DFT results

Crystal	Space group	Case	Theory	Remark	Maximum zone-center phonon frequency (no LO-TO splitting) [cm^-1]
Nb2 Pt1 S10 Sn2	Cm, #8	-	PET-OMAD-S+D3(BJ) (machine-learned potential)	without LO-TO splitting	356
cubic perovskite CaMoO3	-	at the lattice parameters of SrMoO3	DFT-r2SCAN	without LO-TO splitting	627